Computed values

According to DFT (PBEsol), a (110) slab of L10 NiPt in P4/mmm, no. 123 (7.6 Å thin film) has an average distance from each atom to its closest neighbor of 2.556 Å, a slab thickness d between the centres of the outermost atoms of 5.622 Å and a minimum nearest-neighbour distance of 2.542 Å.

At the DFT (PBEsol) level, a (110) slab of Sc2PtZn intermetallic in Fm-3m, no. 225 (9.3 Å thin film) shows an average distance from each atom to its closest neighbor of 2.708 Å, a slab thickness d between the centres of the outermost atoms of 7.157 Å and a minimum nearest-neighbour distance of 2.624 Å.

At the DFT (PBEsol) level, a (010) slab of barium gallium arsenide BaGa2As2 in P2_1/c, no. 14 (4.9 Å thin film) shows an average distance from each atom to its closest neighbor of 2.559 Å, a slab thickness d between the centres of the outermost atoms of 3.484 Å and a minimum nearest-neighbour distance of 2.393 Å.

At the DFT (PBEsol) level, a (11-20) slab of layered LCO (8.4 Å thin film) shows an average distance from each atom to its closest neighbor of 1.895 Å, a slab thickness d between the centres of the outermost atoms of 6.892 Å and a minimum nearest-neighbour distance of 1.839 Å.